First-principles data

At the PET-OMAD-S (machine-learned potential) level, InAlO3 (space group P6_3/mmc, No. 194) (remark: without LO-TO splitting) shows a highest Γ-point phonon frequency of 748 cm^-1.
At the PET-OMAD-S (machine-learned potential) level, Cu2HgSiSeTe3 (space group Cm, No. 8) ([100] axis strained uniaxially by -1.2%) (remark: without LO-TO splitting) shows a highest Γ-point phonon frequency of 366 cm^-1.
At the DFT-HSE06 level, strontium orthostannate (space group Cmce, No. 64) (remark: without LO-TO splitting) shows a highest Γ-point phonon frequency of 768 cm^-1.
At the DFT-PBEsol level, Mg3Cd2HgS6 (space group P3m1) (remark: without LO-TO splitting) shows a highest Γ-point phonon frequency of 382 cm^-1.
According to DFT-PBEsol, CuAgHgSnSe2Te2 (space group C2, No. 5) (remark: without LO-TO splitting) has a highest Γ-point phonon frequency of 201 cm^-1.
At the DFT-HSE06 level, Cd3Zn2Se4Te (space group Cm, No. 8) (under an applied pressure of 2 GPa) (remark: without LO-TO splitting) shows a highest Γ-point phonon frequency of 223 cm^-1.
At the DFT-PBEsol level, NaBrF2 (space group P6_3/mmc, No. 194) (under an applied pressure of 12 GPa) (remark: without LO-TO splitting) shows a highest Γ-point phonon frequency of 596 cm^-1.
At the PET-MAD-S 1.6 (machine-learned potential) level, Mg7Ga (space group Fm-3m, No. 225) (remark: without LO-TO splitting) shows a highest Γ-point phonon frequency of 281 cm^-1.
According to DFT-r2SCAN, hafnium germanate (space group Pmn2_1, No. 31) (remark: without LO-TO splitting) has a highest Γ-point phonon frequency of 834 cm^-1.
According to DFT-PBEsol, chalcopyrite magnesium germanium phosphide (ε_biax = -2% in the (100) plane) (remark: without LO-TO splitting) has a highest Γ-point phonon frequency of 389 cm^-1.
At the DFT-HSE06 level, MgHg2Zn2S5 (space group Imm2) (remark: without LO-TO splitting) shows a highest Γ-point phonon frequency of 381 cm^-1.
According to SevenNet-l3i5 (machine-learned potential), Hf2TiVN2 (space group Pm) (remark: without LO-TO splitting) has a highest Γ-point phonon frequency of 549 cm^-1.